DFT results

[GGA-PBE] V2Co21C6 (space group Fm-3m): magnetization M = 0.59 μ_B/atom